First-principles data

Task: estimate the RPBE//r2SCAN+rVV10 result for the reaction Zr* + 4 F* + HI(g) → Zr vacancy + ZrF3I(g) + HF(g) at a top Zr atom (originally bonded to 6 F; already out on the surface, 6.4 Å from its lattice site) on surface-fluorinated monoclinic ZrO2(-111) (F coverage: 18.0 atoms/nm²) (on a reconstructed surface, cell area 1.33 nm²) (remark: r2SCAN+rVV10 missed its lab check on which materials etch; the surface has many rebuilt forms, and lower ones may exist; the surface is metastable, as it has a lower form).
Answer: overall reaction energy, normalized per atom removed 1.26 eV